- BiPa2S6 (space group P-3): HSE06 with spin-orbit coupling calculated band gap 0.81 eV